At the transition-state theory on rev-vdW-DF2//r2SCAN+rVV10 level, the reaction ZrCp(NMe2)3 → C11H22N3Zr* + H* (by C-H scission; ZrCp(NMe2)3 = (cyclopentadienyl)tris(dimethylamido)zirconium) at a full inhibitor layer of aniline (bound by aniline → C6H6N* + ½ H2; 2.0 per nm²) on bare W(110) (1.48 nm² cell, gas at 10 Pa) (remark: not checked against measurements; with estimated vibrations) shows a log10(k_−1/s⁻¹) for the reverse step at 250 °C of 6.5 and a log10 of the reactive sticking probability at 250 °C of -7.1.